First-principles data

In2Ga3PSb4 (space group R3m) was studied in GGA-PBE, where its volume equals 30.7 Å³/atom.

Mg3GaAs (space group Pm-3m) was studied in GGA-PBE, where its formation energy equals 0.08 eV/atom.

ordered SnS1.6Se0.4 (space group P3m1) was studied in HSE06@PBE, where its computed smallest direct gap equals 1.861 eV.

AgSbAsI (space group Pmc21) was studied in GGA-PBEsol, where its density of states within about 0.4 eV of the Fermi level equals 0.328 states/eV per atom.

Mg2AsCl (space group R3m) (-3% (0001) biaxial strain) was studied in PBE+D3, where its volume equals 25.6 Å³/atom.

YLuO3 (space group R32) (+2% (11-20) biaxial strain) was studied in SevenNet-0 (machine-learned potential), where its volume equals 14.6 Å³/atom.

CuAu-ordered Ga2AsSb (space group P-4m2) was studied in PBE+D3, where its volume equals 26.5 Å³/atom.

Within MACE-MPA-0 (machine-learned potential), Na (space group C2/m) is found to have an energy relative to the bcc structure of -1.61 meV/atom.